Computed values

With r²SCAN with hybrid band edges, we obtain for amorphous Ga0.9Si0.1O1.13N0.28 on GaN (remark: a learned potential made the glass; this method failed a lab check: barrier for electrons) a conduction band offset (CBO, barrier for electrons) of 0.417 eV.

Calculations on Fddd TiSi2(111) on P63/m LaBr3(10-10) with r²SCAN+rVV10 with HSE06 band edges (remark: this method failed a lab check: a barrier's change between two metals on one substrate) yield an electron injection barrier of 1.48 eV and a hole injection barrier of 2.93 eV.